Computed values

sternbergite (AgFe₂S₃) by r²SCAN -> electron effective mass m* 1.30 m0